* tantalum mononitride [P6̄m2], Hf diffusing by the vacancy mechanism, Ta-site substitutional–vacancy pair, vacancy also on the Ta site: r2SCAN (remark: this method missed its lab check) activation energy of diffusion at a fixed vacancy concentration 3.58 eV
* Si-Cl cleavage reaction between the OH⁻ anion and halogen-etched silicon in aqueous media (cluster model: Si(SiH₃)₃-Cl), direct path (no adduct), 1 extra explicit water, 1 M etchant: ωB97M-V/C-PCM//B3LYP-D4 (remark: this method missed its lab check; no saddle was found, so a constrained structure stands in for it; with so few waters the separated reactants lie too high, so the etchant seems too reactive) Gibbs free energy of the transition state (Si–O formation, Si–Cl cleavage and H transfer) relative to the separated reactants at 25 °C 29.2 kJ mol⁻¹